First-principles data

r2SCAN ΔSCF gives substitutional S neighboring substitutional B in diamond-cubic Ge (Fd-3m, #227) (at the measured lattice, charge +1, atom: S with 3 Ge at 2.43 Å and 1 B at 3.10 Å, part of the defect) (remark: such values missed their lab check, which had only other elements; one k-point can split like atoms by about 0.3 eV) a core-level S 2p binding-energy shift (relative to S on Ge's site at charge 0) of 0.58 eV, an initial-state part of the S 2p shift (relative to S on Ge's site at charge 0) of 0.57 eV and a final-state (screening) part of the S 2p shift (relative to S on Ge's site at charge 0) of 0.01 eV.
PBEsol ΔSCF on r2SCAN geometries predicts that B on Si's site next to S on C's site in 4H-SiC (P63mc) (4H polytype, charge +1, on the Si site with 4 C at 1.88 to 1.89 Å and the C site with 4 Si at 1.88 to 1.90 Å, atom: S with 1 B at 2.07 Å and 3 Si at 2.18 to 2.19 Å, part of the defect) (remark: such values missed their lab check, which had only other elements) has a core-level S 2p binding-energy shift (relative to S on C's site at charge +2) of -0.70 eV.
r2SCAN ΔSCF predicts that S on the N site neighboring P on the N site in wurtzite GaN (P63mc, #186) (charge +1, atom: S with 4 Ga at 2.23 to 2.27 Å, part of the defect) (remark: such values missed their lab check, which had only other elements) has a core-level S 2p binding-energy shift (relative to S on N's site at charge +1) of -0.04 eV, an initial-state part of the S 2p shift (relative to S on N's site at charge +1) of 0.00 eV and a final-state (screening) part of the S 2p shift (relative to S on N's site at charge +1) of -0.04 eV.